Simulation summary

* BiCaK (space group P4/nmm, No. 129): r²SCAN ρ_calc 3.90 g/cc, decomposition energy (negative if stable) -64 meV per atom, cohesive energy of the solid 2.62 eV atom⁻¹
* NpSe₃ (space group P2₁/m, No. 11): r2SCAN+rVV10 volume per atom 27.1 Å3/atom
* InAuTl₂Se₄ (space group I4/mcm, No. 140): r2SCAN+rVV10 formation energy from the elements -0.43 eV atom⁻¹
* Ga₃Fe₂ (space group P4/m, No. 83): r²SCAN calculated electronic band gap 0.00 eV
* CsNiTaSe3 (space group Cmcm), no spin: r²SCAN formation energy from the elements -0.92 eV atom⁻¹
* CrAsO₃ (chromium(III) arsenite) (space group Pnma, No. 62): r2SCAN+U ρ_calc 5.50 g/cc, decomposition energy (negative if stable) 139 meV per atom
* RhNi₄Zr (space group F4̄3m, No. 216): PBEsol volume per atom 12.4 Å3/atom
* LuAlF6 (space group Imma): HSE06 calculated electronic band gap 9.44 eV